First-principles data

compound; space group; case; method; remark; surface energy γ [J m-2]
SrHfO3; Pnma, No. 62; (001) surface plane, 11.5 Å thick; PBE; doubtful: it includes the strain energy of another functional's geometry; 1.2
YAlInN3; P3m1, No. 156; (11-20) surface plane, 4.8 Å thick; PBEsol; -; 2.1
9R-ZnS; R3m; (11-20) surface, 7.7 Å film; r2SCAN; doubtful: it includes the strain energy of another functional's geometry; 0.5
TaGe2Sb; R3m; (11-20) surface, 5.5 Å film; PBE; doubtful: it includes the strain energy of another functional's geometry; 0.6